Computed values

1. cubic RhPt3 [Pm-3m], biaxial ε_∥ = -1.2%, (001) plane: r2SCAN (remark: without LO-TO splitting) highest Γ-point phonon frequency 210 cm⁻¹
2. monoclinic ZrTa2WC4 [C2/m]: PBEsol calculated band-gap energy 0.00 eV
3. monoclinic Bi3SbTe3 [P2_1/m]: PBEsol cell volume per atom 34.9 Å³ per atom
4. tetragonal Hf4MoSi3 [I4/mcm], biaxial ε_∥ = +0.8%, (110) plane: r2SCAN cell volume per atom 17.4 Å³ per atom
5. tetragonal ZrIr6Al [P4/mmm], under uniaxial strain of +2% in the [001] direction, other dimensions fixed: r2SCAN electronic density of states near the Fermi level (within about 0.2 eV) 0.846 states/eV per atom, E(ε) − E(0) 7.238 meV atom⁻¹, uniaxial stress σ (positive in tension) 7.496 GPa
6. orthorhombic ScFeC2 [Amm2], biaxial ε_∥ = +0.8%, (001) plane: LDA magnetic moment per atom 0.17 μB/atom
7. monoclinic CsKPH5 [Cm]: optB88-vdW calculated smallest valence-to-conduction band gap at the same k-point 2.613 eV
8. Ga5P3As2 [C2]: GLLB-SC calculated smallest valence-to-conduction band gap at the same k-point 2.050 eV [experimental value: GaP0.6As0.4 (alloy, F-43m): smallest direct gap = 2.16 eV (polycrystal, 1e+17 carriers per cm³, 300 K, electroreflectance)]